[PET-OMat-S (machine-learned potential)] KReBr6 [R-3]: lowest optical phonon at the zone centre (negative if imaginary) = 26.02 cm⁻¹